First-principles data

DFT-LDA predicts that P substituting for Ge in GeBiTe3 (space group P-1) (1 in 6) has a computed occupied-unoccupied gap of 0.000 eV.
HSE12s gives Ni substituting for Pd in ZrPdIn5 (space group P4/mmm) (25% Ni) an electronic density of states near the Fermi level (within about 0.4 eV) of 0.397 states/eV per atom.